| compound | symmetry | theory | mean S–neighbor distance (2 nearest neighbors) [Å] |
|---|---|---|---|
| triclinic SnGe$_{2}$S$_{4}$O$_{2}$ | P1 | r2SCAN | 2.289 |
| triclinic MgHgSi$_{2}$S$_{5}$O | P1 | PBEsol | 2.314 |